Calculated properties

crystal & system & functional & remark & isotropic ¹³C hyperfine coupling a [MHz] & axial ¹³C hyperfine coupling b (A∥ = a + 2b) [MHz] \\
\hline
4H-SiC & F_C-V_Si associate, 4H polytype, charge -2, spin 1/2, on the hexagonal site of Si and the quasi-cubic site of C, about C1 symmetry, nucleus: C with 3 Si at 1.83 to 1.84 Å, with the most spin & r²SCAN on HSE06 geometries & in a test radical the isotropic part was over 25% off the all-electron value & 166 & 60.9 \\